DFT results

When a sheet of ZnPS3 [R-3] (2 layers) is calculated with HSE06+D3, the cleavage energy is 0.23 J m-2.

When Au3O4 [P2_1/c] is calculated with PBEsol, the Debye temperature from elastic constants is 223.7 K.

When Cu substituting for Ni (site 1 of 3) in Cr3Ni5 [Cmmm] (1 in 20) is calculated with r2SCAN (remark: doubtful), the substitution energy E_sub is 0.19 eV.

We ran PBEsol on the (11-20) surface plane of ErLiS2 [R-3m] (film 3.9 angstroms in thickness) and found that its average nearest-neighbor distance is 2.417 angstrom, its vertical distance between the film's topmost and bottommost nuclei is 2.074 angstrom and its minimum distance between any two atoms is 2.381 angstrom.

We ran HSE06 on a substitutional F impurity at the O site (site 4 of 7) in TaY3O7 [P-1] (1/28 substitution) and found that its calculated maximum gap around the Fermi energy is 3.422 eV, its calculated energy gap between occupied and unoccupied states is 1.659 eV, its total magnetic moment per cell is 1 μB and its maximum local spin moment is 0.199 μB.

When Zn2Si33C35 [P1] (closely spaced impurity pair) is calculated with r2SCAN, the pair association energy (negative favors association) is -0.506 eV.

When a neutral Bi vacancy in BiCsO2 [C2/c] (calculated in a cell of 32 atoms) is calculated with r2SCAN, the total magnetic moment per cell is 1 μB and the maximum local spin moment is 0.283 μB.

We ran PET-OMat-S (machine-learned potential) on CuIrLaCa [Amm2] and found that its frequency of the lowest Γ-point optical mode (negative values denote imaginary frequencies) is 79.43 cm-1.

When the (1 0 0) surface plane of Ga2In2Mg [P4/mbm] (film 10.8 angstroms in thickness) is calculated with WC (remark: doubtful: it includes the strain energy of another functional's geometry), the surface energy σ is 0.68 J m-2.

When a neutral Se vacancy (next to 3 Ba and 3 La) in La2BaSe3 [P-3m1] (24-atom cell, chemical potentials of the pure elements) is calculated with SG4, the defect formation energy is 4.50 eV.

We ran PBEsol on CuPt6Cr [Fm-3m] and found that its D(E) averaged from about 0.4 eV below to about 0.4 eV above EF is 1.088 states/eV per atom, its spin polarization near the Fermi level is 19.89 % and its maximum local spin moment is 2.302 μB.

We ran r2SCAN+D3(BJ)-ATM on Ir2V [I4_1/amd] and found that its magnetic moment is 0.13 Bohr magnetons per atom.